K2TiBr4I2 in C2/m, P = 1.5 GPa; DFT-PBEsol (remark: doubtful); m_e*: 1.28 m_0
Hf2Ni2Au in P4/mbm, -3% (100) biaxial strain; DFT-PBEsol; volume: 15.1 Å3/atom
SrPb3V2O8 in Amm2, on the lattice of Ba3SrV2O8; DFT-PBEsol; magnetic moment: 0.13 Bohr magnetons per atom
Y2CuO4 in I4/mmm; PBEsol+DMFT; calculated band gap: 0.00 eV
Mg2GdAu in I4/mmm; PBEsol+SOC; magnetic moment: 0.00 Bohr magnetons per atom
Pb7S5Se2 in C2/m, +3% (001) biaxial strain; DFT (r2SCAN); energy difference ΔE with respect to the unstrained lattice: 13.73 meV per atom; mean biaxial stress (tension positive): 2.591 GPa
Ta4HfSSe9 in R3m; N12; DOS within ~0.4 eV of E_F: 0.588 states/eV per atom
K2PbI4 in Imma; BEEF-vdW; m_e*: 0.29 m_0
Ga2SiSe in Cm; DFT (r2SCAN); calculated band gap: 0.00 eV
Ir7Ge in Fm-3m; hybrid DFT (HSE06) (remark: doubtful: it includes the strain energy of another functional's geometry); ΔE_f: -0.05 eV atom⁻¹
Mn3Sn in P63/mmc; SevenNet-0 (machine-learned potential); volume: 14.2 Å3/atom
SmIr3B in Pm-3m; DFT (r2SCAN); magnetic moment: 0.99 Bohr magnetons per atom
NiSn in C2/m; hybrid DFT (HSE06); calculated band gap: 0.00 eV
Cu2CoI4 in Fmm2, +2.25% biaxial strain in the (001) plane, other dimensions held; DFT (r2SCAN); strong optical absorption onset E_onset at 10 μm⁻¹: 1.288 eV; 589 nm reflectivity: 14.24 %; real refractive index (589 nm): 2.012; extinction coefficient k at 589 nm: 0.559; real refractive index (193 nm): 2.551; extinction coefficient k at 193 nm: 1.071
ordered Zr0.5Ti0.5NiSi in P-4m2; N12 (remark: doubtful); m_e*: 0.56 m_0
YAgO2 in P63/mmc; mBJ; m_e*: 0.69 m_0